La4Y2O9 (space group C2/m) (-2.25% biaxial strain in the (100) plane, other dimensions held) was studied in DFT (PBEsol), where its electron effective mass equals 1.22 electron masses. GeCSe4 (space group Cc) was studied in PW91, where its electron effective mass equals 1.25 electron masses. Al3InN4 (space group I4/mmm) was studied in DFT (PBEsol) (remark: doubtful), where its electron effective mass equals 0.33 electron masses. Ba2SeI2 (space group Ibam) was studied in DFT (PBE) (remark: doubtful), where its electron effective mass equals 0.63 electron masses. Within DFT (LDA), Mg2PBr (space group R3m) (remark: doubtful: the gap is so narrow that the bands may be inverted) is found to have an electron effective mass of 0.14 electron masses. Within DFT (PBEsol), Ga2Al5As7 (space group C2) (-1.5% biaxial strain in the (100) plane) is found to have an electron effective mass of 0.33 electron masses. Mg2TiGeO6 (space group R3) (+0.8% biaxial strain in the (0001) plane) was studied in DFT (PBE), where its electron effective mass equals 1.32 electron masses. Within RPBE, GeSiO4 (space group C2221) is found to have an electron effective mass of 0.62 electron masses.